Computed values

rev-vdW-DF2 run on CHCC(a) → CHC(a) + C(a) on the iridium (211) surface finished: C–C separation in the transition state of the bond undergoing scission = 2.10 Å, rigid-slab imaginary frequency at the first-order saddle point, given as a positive number = 335 1/cm, net QTAIM charge on the adsorbate in the transition state = -0.78 e, E_ZPE(TS) − E_ZPE(IS) = -0.04 eV
rev-vdW-DF2 run on elementary step CH2CCH2* + * → CH2C* + CH2* on tetragonal WSi2(112) with Si termination (remark: the surface itself rearranges) finished: C–C separation in the transition state of the bond undergoing scission = 2.05 Å, rigid-slab imaginary frequency at the first-order saddle point, given as a positive number = 275 1/cm, net QTAIM charge on the adsorbate in the transition state = -2.34 e, E_ZPE(TS) − E_ZPE(IS) = -0.03 eV
rev-vdW-DF2 run on decomposition of adsorbed CHCC(CH)CHC to adsorbed CHCCHC and adsorbed CHC on the Ru(10-15) surface finished: C–C separation in the transition state of the bond undergoing scission = 1.77 Å, rigid-slab imaginary frequency at the first-order saddle point, given as a positive number = 366 1/cm, net QTAIM charge on the adsorbate in the transition state = -1.64 e, E_ZPE(TS) − E_ZPE(IS) = -0.07 eV
rev-vdW-DF2 run on ring opening of adsorbed cyclo[CH(O)CHCHCHCH] to CHCHCHCH(CH)O* on Mo(111) finished: C–C separation in the transition state of the bond undergoing scission = 2.15 Å, rigid-slab imaginary frequency at the first-order saddle point, given as a positive number = 351 1/cm, net QTAIM charge on the adsorbate in the transition state = -1.91 e, E_ZPE(TS) − E_ZPE(IS) = -0.10 eV
rev-vdW-DF2 run on surface reaction CH2C(CH)NC(CH3)NC(CH2)CH2(a) → CH2C(CH2)NC(CH3)NCCH2(a) + CH(a) over Ni-terminated Ni2Si(100) (δ phase, axes b < a < c) finished: C–C separation in the transition state of the bond undergoing scission = 2.05 Å, rigid-slab imaginary frequency at the first-order saddle point, given as a positive number = 339 1/cm, net QTAIM charge on the adsorbate in the transition state = -1.75 e, E_ZPE(TS) − E_ZPE(IS) = -0.09 eV
rev-vdW-DF2 run on CH2C(a) → CH2(a) + C(a) on the rhodium (211) surface finished: C–C separation in the transition state of the bond undergoing scission = 1.79 Å, rigid-slab imaginary frequency at the first-order saddle point, given as a positive number = 414 1/cm, net QTAIM charge on the adsorbate in the transition state = -0.54 e, E_ZPE(TS) − E_ZPE(IS) = -0.07 eV
rev-vdW-DF2 run on the reaction CCHCCHCO* → CHCCHC* + CO* on Co(0001) finished: C–C separation in the transition state of the bond undergoing scission = 1.71 Å, rigid-slab imaginary frequency at the first-order saddle point, given as a positive number = 301 1/cm, net QTAIM charge on the adsorbate in the transition state = -1.21 e, E_ZPE(TS) − E_ZPE(IS) = -0.06 eV
rev-vdW-DF2 run on the reaction C2H2* → 2 CH* on N/Ti-terminated TiN(100) finished: C–C separation in the transition state of the bond undergoing scission = 2.31 Å, rigid-slab imaginary frequency at the first-order saddle point, given as a positive number = 313 1/cm, net QTAIM charge on the adsorbate in the transition state = -0.11 e, E_ZPE(TS) − E_ZPE(IS) = -0.06 eV
rev-vdW-DF2 run on CHCHCHCC* → CHCHCH* + C2* on Si-terminated CoSi2(111) with 16.1 preadsorbed Si atoms/nm², A = 1.12 nm² (remark: the surface itself rearranges) finished: C–C separation in the transition state of the bond undergoing scission = 2.20 Å, rigid-slab imaginary frequency at the first-order saddle point, given as a positive number = 393 1/cm, net QTAIM charge on the adsorbate in the transition state = -3.60 e, E_ZPE(TS) − E_ZPE(IS) = -0.09 eV
rev-vdW-DF2 run on reaction C2H2* → 2 CH* on Al-terminated γ-TiAl(110) finished: C–C separation in the transition state of the bond undergoing scission = 2.03 Å, rigid-slab imaginary frequency at the first-order saddle point, given as a positive number = 387 1/cm, net QTAIM charge on the adsorbate in the transition state = -2.90 e, E_ZPE(TS) − E_ZPE(IS) = -0.08 eV
rev-vdW-DF2 run on elementary step CHCC* → CH* + C2* on NiAl(110) with mixed Al/Ni termination finished: C–C separation in the transition state of the bond undergoing scission = 1.95 Å, rigid-slab imaginary frequency at the first-order saddle point, given as a positive number = 352 1/cm, net QTAIM charge on the adsorbate in the transition state = -2.50 e, E_ZPE(TS) − E_ZPE(IS) = -0.06 eV
rev-vdW-DF2 run on the reaction CCHC* → CHC* + C* on Si/Ti-terminated C54-TiSi2(131) (axes a < b < c) (remark: the barrier may be too low, as DFT didn't follow the whole path) finished: C–C separation in the transition state of the bond undergoing scission = 2.12 Å, rigid-slab imaginary frequency at the first-order saddle point, given as a positive number = 296 1/cm, net QTAIM charge on the adsorbate in the transition state = -3.59 e, E_ZPE(TS) − E_ZPE(IS) = -0.09 eV